Ge3 N8 Si3 (P-6), +2% [0001] uniaxial strain
functional: PBE+D3(BJ)
hole mass (harmonic mean over directions): 1.179 m_e

Al3 As1 Ga2 P4 (R3m)
functional: DFT-LDA
hole mass (harmonic mean over directions): 0.298 m_e

Ca1 Mg1 O2 (R-3m)
functional: PBE+D3
hole mass (harmonic mean over directions): 0.898 m_e

MgZnTe2 (P3m1)
functional: GGA-PBE
hole mass (harmonic mean over directions): 0.291 m_e

InGaAlP3 (Imm2)
functional: GGA-PBE
hole mass (harmonic mean over directions): 0.227 m_e
shear modulus (Hill average): 41.71 GPa
Young's modulus (Hill average): 104.9 GPa
Poisson's ratio (Hill average): 0.258
Vickers hardness (empirical estimate): 6.299 GPa

Al1 As4 Ga2 In1 (Cm), -0.75% [001] uniaxial strain
functional: GGA-PBE
hole mass (harmonic mean over directions): 0.110 m_e

Bi2 Br1 Cl1 O4 Sr2 (Amm2)
functional: GGA-PBE
hole mass (harmonic mean over directions): 2.857 m_e

S1 Se1 W1, freestanding sheet
functional: GGA-PBE
hole mass (harmonic mean over directions): 0.463 m_e

B2 Ga1 Sb3 (Cc)
functional: PBEsol+D3(BJ)
hole mass (harmonic mean over directions): 0.179 m_e

I6 Pb2 Sn1 (P-3m1)
functional: r2SCAN+rVV10
hole mass (harmonic mean over directions): 3.117 m_e
shear modulus (Hill average): 7.25 GPa
Young's modulus (Hill average): 18.64 GPa
elastic constant C11: 29.06 GPa
elastic constant C12: 9.24 GPa

MgLa2O4 (I4/mmm), +1.6% biaxial strain in the (001) plane
functional: LDA (VWN)
remark: doubtful
hole mass (harmonic mean over directions): 2.319 m_e

Fe1 Hf2 K1 O6 (Amm2)
functional: r²SCAN
remark: not the ground state
hole mass (harmonic mean over directions): 1.832 m_e
largest spin moment on one atom: 3.682 μB

Sr2TiSnO6 (P4/mmm)
functional: GGA-PBE
remark: doubtful
hole mass (harmonic mean over directions): 1.153 m_e

rock-salt lithium chloride (Fm-3m), at p = 6 GPa
functional: GLLB-SC
remark: doubtful
hole mass (harmonic mean over directions): 1.123 m_e

Bi1 O8 Si2 Ta1 (I-4m2)
functional: r²SCAN
hole mass (harmonic mean over directions): 0.594 m_e

Ge2 O6 Ti1 Zr1 (Amm2)
functional: r2SCAN+rVV10
remark: doubtful
hole mass (harmonic mean over directions): 0.684 m_e

Al2 In2 O1 S5 (C2)
functional: GGA-PBEsol
hole mass (harmonic mean over directions): 1.063 m_e

Ca2 O7 Zn5 (R3m)
functional: vdW-DF-cx
hole mass (harmonic mean over directions): 0.957 m_e

Ba2ZrSnO6 (P4/mmm)
functional: LAK
remark: doubtful
hole mass (harmonic mean over directions): 1.273 m_e

Ge8 S1 Se3 Te4 (Pm), +1.6% [010] uniaxial strain
functional: DFT-LDA
hole mass (harmonic mean over directions): 0.324 m_e

YSeH (P-6m2)
functional: GGA-PBE
hole mass (harmonic mean over directions): 0.215 m_e

H3 Mg1 Tl1 (Pm-3m)
functional: GGA-PBEsol
hole mass (harmonic mean over directions): 0.398 m_e

lutetium disilicate (C2/m)
functional: GGA-PBE
hole mass (harmonic mean over directions): 2.748 m_e

O6 Si2 Ti1 (C222), at the lattice parameters of SnSi2O6
functional: AM05
hole mass (harmonic mean over directions): 2.268 m_e

Ge1 Mg3 O4 (Cm)
functional: rev-vdW-DF2
hole mass (harmonic mean over directions): 1.838 m_e

disodium disilicate (P4/mmm)
functional: r²SCAN
remark: doubtful
hole mass (harmonic mean over directions): 1.166 m_e

C4 Fe3 Ru1 (R3), (11-20) biaxial strain, ε = -0.75%
functional: AM05
remark: doubtful: the gap is so narrow that the bands may be inverted
hole mass (harmonic mean over directions): 1.853 m_e

Pb2HfZrO6 (P4/mmm)
functional: GGA-PBEsol
remark: doubtful
hole mass (harmonic mean over directions): 1.605 m_e

InGaAl5As7 (Cm), +2% uniaxial strain along [010], other dimensions held
functional: GGA-PBE
hole mass (harmonic mean over directions): 0.182 m_e
energy relative to the unstrained cell: 3.451 meV/atom
uniaxial stress, positive in tension: 2.276 GPa

gallium(III) phosphide (R-3m), (10-10) biaxial strain, ε = -1.6%
functional: DFT-LDA
hole mass (harmonic mean over directions): 0.221 m_e
energy relative to the unstrained cell: 6.123 meV/atom
mean in-plane stress, positive in tension: -3.101 GPa
observed: unstrained GaP (F-43m): hole mass 0.6 m_e (single value)

Ge1 S1 Se1 Sn1 (Pm), (001) biaxial strain, ε = +3%
functional: rVV10
hole mass (harmonic mean over directions): 0.444 m_e
energy relative to the unstrained cell: 9.798 meV/atom
mean in-plane stress, positive in tension: 1.901 GPa

ScFeCl6, sheet, +2% biaxial strain in its plane
functional: GGA-PBEsol
remark: doubtful
hole mass (harmonic mean over directions): 4.499 m_e